* Y4Pd3Zn [Pmm2]: DFT (r2SCAN) reflectivity (450 nm) 45 %, reflectivity (550 nm) 54 %, reflectivity (633 nm) 55 %, reflectivity (650 nm) 54 %
* Sr2Ru2P2N [C2/m]: DFT (r2SCAN) g(E_F) 0.43 per eV per atom